Calculated properties

Task: estimate the SevenNet-l3i5 (machine-learned potential) result for CrMn2GaN [P4/mmm] (P4/mmm configuration, 67% heteroatomic pairs).
Answer: ΔE relative to the Pmm2 configuration 6.477 meV/atom

Task: estimate the GGA-PBEsol result for double perovskite ScBa2TaO6 [Fm-3m] (P4/mmm configuration, 100% heteroatomic pairs).
Answer: ΔE relative to the Pmm2 configuration -57.97 meV/atom